Computed values

With HSE06, we obtain for a nitrogen interstitial complexed with a nitrogen interstitial (N_i–N_i) in baddeleyite-type HfO2 (charge -1, spin 1/2, about Ci symmetry, nucleus: O with 4 Hf at 2.15 to 2.26 Å, 4.54 Å from the atom with the most spin, mean of 2 alike) a principal component of A(¹⁷O) with the smallest absolute value of -1.99 MHz, a ¹⁷O HFC principal value Aii (second largest in magnitude) of -2.07 MHz, a largest-magnitude principal value of the ¹⁷O hyperfine tensor of -3.56 MHz and a core spin-polarisation contribution to A_iso(¹⁷O) of 0.33 MHz.

With HSE06, we obtain for a technetium-on-silicon substitution (TcSi) in low quartz (SiO2) (charge +2, spin 1/2, about C2 symmetry, nucleus: O with 1 Si at 1.73 Å and 1 Tc at 1.75 Å, 1.75 Å from the atom with the most spin, mean of 2 alike) a principal component of A(¹⁷O) with the smallest absolute value of 6.45 MHz, a ¹⁷O HFC principal value Aii (second largest in magnitude) of 11.5 MHz, a largest-magnitude principal value of the ¹⁷O hyperfine tensor of -34.7 MHz and a core spin-polarisation contribution to A_iso(¹⁷O) of 7.61 MHz.